Simulation summary

At the DFT (LDA) level, ordered ZnS$_{0.6}$Se$_{0.4}$ (space group C2) shows a computed smallest direct gap of 1.565 eV. According to PBE0@PBE, the (11-20) surface of NaBiF4 (space group R-3m) (6.2 Å film) has a computed smallest direct gap of 6.048 eV. According to HSE06@PBE, an ordered Ga$_{1.5}$Al$_{0.5}$NP(010) slab (space group Cm) (t$_{film}$ = 8.8 Å) has a computed smallest direct gap of 2.451 eV. At the HSE06@PBE level, ordered ZnS$_{0.5}$Se$_{0.5}$ (space group P3m1) shows a computed smallest direct gap of 2.391 eV.